Simulation summary

## amorphous Ga-Zn-O with Ga:Zn = 1:1, Ga atom (neighbours O at 1.81, 1.89 and 1.90 Å; H at 1.62 Å; nearest metal Zn at 3.05 Å; 1.62 Å from the defect) at an O vacancy holding one H (charge +1; as H on metal; the missing O was bonded to 2 Ga and 1 Zn; nearest metals Ga at 1.8 Å, Zn at 2.1 Å, Ga at 2.8 Å, Zn at 2.9 Å and Ga at 3.2 Å)
LAK on r2SCAN geometries results
remark: such values missed their lab check; a learned potential made the glass
⁷¹Ga quadrupole coupling C_Q (eQV_zz/h): 14.8 MHz
quadrupole asymmetry parameter η: 0.70

## amorphous mixed oxide of indium, gallium and zinc in the atomic proportions 2:1:3, Ga atom (bonded to 4 O at 1.87 to 1.94 Å), pristine, quenched model 4
r2SCAN results
remark: such values missed their lab check; a learned potential made the glass
⁷¹Ga quadrupole coupling C_Q (eQV_zz/h): 17.8 MHz
quadrupole asymmetry parameter η: 0.55

## amorphous In-Ga-Zn oxide (In:Ga:Zn = 1:4:1), Ga atom (bonded to 4 O; 3.50 Å from the defect) at interstitial H (charge -1; as H on metal; nearest metals Ga at 1.6 Å, Ga at 2.1 Å, In at 3.1 Å, Ga at 3.3 Å and Ga at 3.4 Å)
HSE06 on r2SCAN geometries results
remark: such values missed their lab check; a learned potential made the glass; usually not the lowest form at this charge; includes a lasting rearrangement of the glass
⁷¹Ga quadrupole coupling C_Q (eQV_zz/h): 20.2 MHz

## amorphous mixed oxide of indium, gallium and zinc in the atomic proportions 2:3:1, Ga atom (bonded to 4 O; 2.41 Å from the defect) at an O vacancy with one H 3.0 Å away (charge -1; as H on metal; the missing O was bonded to 2 Ga and 1 Zn; the metals nearest to the vacant site are Zn at 1.8 Å, In at 2.0 Å, In at 2.5 Å, Ga at 3.3 Å and Ga at 3.5 Å)
r2SCAN results
remark: such values missed their lab check; a learned potential made the glass; metals trap two of the electrons, and in HSE06 such forms are almost never as stable as charge +1; includes a lasting rearrangement of the glass
⁷¹Ga quadrupole coupling C_Q (eQV_zz/h): -14.5 MHz
quadrupole asymmetry parameter η: 0.25

## amorphous Ga-Zn-O with Ga:Zn = 5:1, Ga atom (bonded to 4 O; 3.88 Å from the defect) at an O vacancy (charge +2; the missing O was bonded to 2 Ga and 1 Zn; nearest metals Ga at 2.0 Å, Ga at 2.1 Å, Zn at 2.5 Å, Ga at 3.6 Å and Zn at 3.7 Å)
HSE06 on r2SCAN geometries results
remark: such values missed their lab check; a learned potential made the glass
⁷¹Ga quadrupole coupling C_Q (eQV_zz/h): -21.6 MHz

## amorphous In-Ga-O with In:Ga = 1:5, Ga atom (bonded to 4 O; to 5 O without the defect; 2.26 Å from the defect) at an O vacancy holding two H (charge +2; as one H on metal and a hydroxyl; the missing O was bonded to 3 Ga; nearest metals Ga at 1.9 Å, Ga at 2.2 Å, Ga at 2.3 Å, In at 3.5 Å and Ga at 3.7 Å)
r2SCAN results
remark: such values missed their lab check; a learned potential made the glass; the sign means little, as η is near 1
⁷¹Ga quadrupole coupling C_Q (eQV_zz/h): 18.6 MHz
quadrupole asymmetry parameter η: 0.98

## amorphous In-Ga oxide (In:Ga = 1:1), Ga atom (bonded to 4 O at 1.84 to 1.94 Å), defect-free, quenched sample 7
HSE06 on r2SCAN geometries results
remark: such values missed their lab check; a learned potential made the glass; the sign means little, as η is near 1
⁷¹Ga quadrupole coupling C_Q (eQV_zz/h): 22.8 MHz

## amorphous In-Ga-O with In:Ga = 2:1, Ga atom (bonded to 4 O at 1.88 to 1.93 Å), pristine, quenched model 8
HSE06 on r2SCAN geometries results
remark: such values missed their lab check; a learned potential made the glass
⁷¹Ga quadrupole coupling C_Q (eQV_zz/h): -18.0 MHz